The (10$\bar{1}$0) surface of Zr-Ir-Rh-Al compound Zr$_{3}$Ir$_{2}$RhAl$_{3}$ (P$\bar{6}$2m) (12.2-Å-thick slab) was studied in HSE06 (remark: doubtful: it includes the strain energy of another functional's geometry), where its surface energy equals 2.25 J/m².